formula	space group	system	functional	remark	result
m-HfO2	-	N_O–N_O complex, on the O site with 3 Hf neighbours at a mean 2.08 Å and the O site with 3 Hf neighbours at a mean 2.08 Å, net spin 1 μB at charge +3 and 2 μB at charge +2, in a metastable form at charge +3	DD-r2SCAN	it has rearranged away from the named sites; the spin is unsure	(3+/2+) CTL above the VBM 2.25 eV; (3+/2+) CTL below the CBM 4.33 eV
wurtzite GaN	-	Be_Ga center, charge 0, spin 1/2, about C3v symmetry, nucleus: N with 3 Ga at 1.94 Å, with the most spin	PBEsol on HSE06 geometries	-	isotropic part of the nitrogen-14 hyperfine tensor 17.8 MHz; ¹⁴N anisotropic hyperfine constant b (A∥ = a + 2b) 25.0 MHz; CQ(¹⁴N) 2.41 MHz; integrated spin magnetization in the atom's Voronoi volume 0.548 electrons
bare zinc-blende ZnS(110)	-	etch step CF3I(g) → CF3 (on 1 S) + I (on 1 Zn) (CF3I breaking its C-I bond), 1.22 nm² cell	r2SCAN+rVV10	-	zero-point vibrational energy correction to the barrier from the adsorbed state -0.02 eV; ZPE correction to ETS (referenced to separated reactants) -0.01 eV; zero-point vibrational energy correction to the adsorption energy before reaction 0.01 eV; ZPVE correction to ΔE_rxn (product relative to separated reactants) 0.03 eV
reaction MoCp2Cl2* → Mo(cyclo[CCHCHCHCH])CpCl2* + H* on Mo(110) precovered with 14.3 Zn per nm²	-	1.75 nm² cell	optB88-vdW//rev-vdW-DF2	the same calculation in rev-vdW-DF2 missed its lab check on clean surfaces' barriers; the barrier may be too high, as the path starts above the reactants' lowest state	barrier height from the adsorbed reactant to the transition state 1.20 eV; transition-state energy referenced to the vapor-phase reactant -0.16 eV
lone indium adatom on monolayer MoSe2	-	-	transition-state theory on rev-vdW-DF2 with r2SCAN+rVV10's prefactor	the same calculation in r2SCAN+rVV10 missed its lab check on barriers; the program warned about an electronic state	hopping rate per path in the easiest direction at 25 °C 7e+10 s⁻¹
amorphous Ga-Zn oxide (Ga:Zn = 5:1)	-	O atom (neighbours Ga at 1.86 Å (which has 4 O), Ga at 1.87 Å (4 O), Zn at 1.97 Å (4 O); 2.23 Å from the defect) at an O vacancy (charge +2; the missing O was bonded to 2 Ga and 1 Zn; nearest metals Ga at 2.0 Å, Zn at 2.4 Å, Ga at 2.9 Å, Ga at 3.0 Å and Ga at 3.1 Å)	LAK with a full core hole on r2SCAN geometries	such values missed their lab check; a learned potential made the glass; includes a lasting rearrangement of the glass	O K-edge onset energy relative to that of the same atom in the defect-free cell 0.20 eV; defect-induced shift of the same atom's O K-edge absorption centroid -0.07 eV
(100)-oriented Si0.5Ge0.5 with a bare surface (tilted dimers, p(2×2) superstructure)	-	surface Si atom (bonded to 2 Ge and Si, and to Mo of the adsorbate; 0.5 Å below the adsorbate-free surface's top heavy atom) beside reacted Mo(CO)6 (split into C5MoO5 (on Ge and Si) and CO (on Si)), coverage 0.82 per nm²	HSE06 ΔSCF on r2SCAN+rVV10 geometries	its lab check passed, but had no case like this; one random arrangement of the alloy; other products may be lower	EB(Si 2p3/2) (adsorbate-free surface E_vac = 0, calibrated to one experimental line) 104.03 eV; Si 2p3/2 binding energy shift relative to the substrate peak -0.19 eV
gaseous Pt(CO)2(NMe3)	-	name: dicarbonyl(trimethylamine)platinum	binary-encounter-Bethe (BEB) theory on Hartree-Fock orbitals with an ωB97M-V threshold	not checked against measurements	Maxwell-averaged electron ionisation rate coefficient ⟨σv⟩ at Te = 2 eV 6.9e-16 m³/s; Maxwell-averaged electron ionisation rate coefficient ⟨σv⟩ at Te = 3 eV 4.6e-15 m³/s; Maxwell-averaged electron ionisation rate coefficient ⟨σv⟩ at Te = 5 eV 2.7e-14 m³/s; Maxwell-averaged electron ionisation rate coefficient ⟨σv⟩ at Te = 10 eV 1.4e-13 m³/s
amorphous In-Ga oxide (In:Ga = 1:5)	-	O atom (bonded to 3 Ga; 3.54 Å from the defect) at an O vacancy (charge +2; the missing O was bonded to 4 Ga; nearest metals Ga at 2.2 Å, Ga at 2.3 Å, Ga at 3.1 Å, Ga at 3.1 Å and Ga at 3.1 Å)	r2SCAN	not checked against measurements; a learned potential made the glass; includes a lasting rearrangement of the glass; without the cell's charged background, about 0.2 eV higher per unit of positive charge; with the core hole its sign may differ	initial-state ΔBE(O 1s) vs. the O mean in the defect-free film 0.12 eV; O 1s binding energy shift in the initial-state approximation, relative to the same atom without the defect -0.44 eV
FeCl2 (10-14) surface	-	reaction Fe(NH3)* + NH3(g) → Fe(NH3)2* at a top Fe atom (originally bonded to 5 Cl), 1.50 nm² cell	rev-vdW-DF2//r2SCAN+rVV10	not checked against measurements; its electronic state is in doubt	ΔE_uptake of the ligand -0.77 eV
freestanding (001) film of orthorhombic TiO2 (brookite, space group Pbca) with a thickness of 6 cation layers	-	indexed on a 9.2 × 5.4 × 5.1 Å cell, with 1 × (3 O replaced by 2 N) on each face per 50 Å² cell	one-shot HSE06 on r2SCAN+rVV10 orbitals and geometries	not checked against measurements; these methods wrongly put other TiO2 phases below rutile	ΔEf with respect to the bulk rutile (P42/mnm) phase and free NH3 and H2O at 0 K 549.5 meV per cation; bulk energy difference ΔE (parent crystal minus P42/mnm rutile) -42.7 meV per cation
wz-ZnO with a cation-site Mn concentration of 25%	-	stress-free, one quasi-random Zn36Mn12O48 cell	HSE06	not checked against measurements; an electronic state is unsure	√(C33^D/ρ) 6.35 km s⁻¹
ferroelectric LiNbO3	-	Re_Nb center	HSE06	the carriers may be the host's own; a charge may not be stable; a further charge may be stable	lowest stable charge state -4 e
2H-MoS2 (P63/mmc) substitutionally doped with vanadium to 5.8×10²⁰ cm⁻³ (3.12% of the molybdenum sites)	-	bulk layered crystal, periodic array of neutral dopants, at the undoped r2SCAN+rVV10 lattice, no spin-orbit coupling	LAK on r2SCAN+rVV10 geometries	not checked against measurements	VBM position above EF 0.292 eV; energy difference between the conduction band edge and the Fermi level (Ec − EF) 1.328 eV
amorphous SrTiO3	-	reaction Sr-O + HF → Sr-F + H-O of one molecule with one Sr-O bond, at one 2.66 Å bond picked as typical, with the attacked Sr bonded to 6 O, and the leaving O to 1 Ti and 3 Sr at angles of 96°, 98° and 107° to the bond	rev-vdW-DF2 on r2SCAN+rVV10 geometries	the same calculation in r2SCAN+rVV10 missed its lab check on reaction energies; a learned potential made the glass; other bonds change too; the search is unsure in glasses with a metal; the molecule falls apart with no barrier	product-state energy with the free molecule plus empty glass as the zero of energy (negative = more stable) -0.82 eV
zinc blende GaAs	-	Mn_Ga center, charge -1, spin 5/2, about Td symmetry, nucleus: As with 3 Ga at 2.42 Å and 1 Mn at 2.51 Å, 2.51 Å from the atom with the most spin, mean of 4 alike	DD-PBE0 on HSE06 geometries	the isotropic part lacks core polarization	⁷⁵As isotropic hyperfine coupling constant a_iso 6.14 MHz; axial component T of the As-75 hyperfine tensor (A∥ = a_iso + 2T) -0.40 MHz
subsurface interstitial N under the Si-terminated IrSi(011) surface	-	axes b < a < c, the most weakly bound atom of an adsorbed layer of 5.1 N atoms/nm² (4 per cell), with the others left on the surface, most stable site 2.15 to 4.3 Å deep	BEEF-vdW on rescaled rev-vdW-DF2 geometries	the same calculation in rev-vdW-DF2 missed its lab check on pure metals; the layer reconstructs the surface, and other reconstructions may be lower; a whole plane shifted sideways, so it may depend on the slab's size; reference state: metastable, as a structure with two adatoms bonded lies lower	energy with respect to surface-adsorbed N 1.00 eV
α-Al2O3	R-3c	Cu_Al center, net spin 1 μB at charge +1 and 2 μB at charge 0	DD-r2SCAN	such values missed their lab check	vertical optical emission energy, conduction band to defect, charge +1 before capture 7.53 eV; vertical optical transition energy for hole ionization at q = +1 2.62 eV
interstitial O near the interface of SiO2 on Si(001) (model 3)	-	2.4 Å into the amorphous SiO2 from interface 1, bonded to 2 Si at charge 0, bonded to 2 Si at charge -2	TASK	one site in one model; the defect moves or rebonds away from this site; its depth differs with its charge; the same calculation in HSE06 missed its lab check	Fermi energy relative to the Si VBM at which charge states -1 and -2 are equally stable 0.52 eV
CdSe	P6_3mc	wurtzite structure, in tension along [0001], other stresses relaxed	r2SCAN	-	interatomic distance of the most elongated Cd-Se neighbor pair at 0% strain in tension 2.659 Å; interatomic distance of the most elongated Cd-Se neighbor pair at 1% strain in tension 2.666 Å; interatomic distance of the most elongated Cd-Se neighbor pair at 2.5% strain in tension 2.678 Å; interatomic distance of the most elongated Cd-Se neighbor pair at 5% strain in tension 2.701 Å; interatomic distance of the most elongated Cd-Se neighbor pair at 7.5% strain in tension 2.735 Å; interatomic distance of the most elongated Cd-Se neighbor pair at 10% strain in tension 2.776 Å
reaction Mo(N(CH3)2)4(g) + NH3(g) → MoN(s) + 4 CH3NCH2(g) + 7/2 H2(g)	-	-	rev-vdW-DF2	this method missed its lab check, putting depositions too far uphill	electronic energy change of the reaction, ΔE 2.93 eV; ΔG_rxn (200 °C, each gas at 1 bar) -1.68 eV; ΔG_rxn (300 °C, each gas at 1 bar) -2.44 eV; ΔG_rxn (400 °C, each gas at 1 bar) -3.20 eV
Ga7AlAs8	F-43m	La_Al center, an ordered alloy	HSE06	this charge state isn't settled	dNN(La–As) at q = +1 2.79 Å; La displacement from the ideal lattice site, charge state +1 1.02 Å
H interstitial near where SiO2 meets the (1-100) face of GaN	-	2.1 Å into the amorphous SiO2 from interface 1, bonded to 1 O at charge +1, bonded to 1 Ga at charge -1	r2SCAN	one site in one model; one charge is only metastable; its depth differs with its charge; the same calculation in HSE06 missed its lab check	ε(+1/-1) − E_VBM, GaN 2.82 eV
InGaZnO4 (amorphous, 6.9 surface OH per nm²)	-	N atom (bonded to H, C and Si) of intact adsorbed SiH2(NHtBu)2, coverage 0.43 per nm²	HSE06 ΔSCF on r2SCAN+rVV10 geometries	its lab check passed, but had no case like this; one small patch, and a learned potential made the glass; the surface is metastable, as it has a lower form; a bond of the surface opens	EB(N 1s) (adsorbate-free surface E_vac = 0, calibrated to one experimental line) 402.48 eV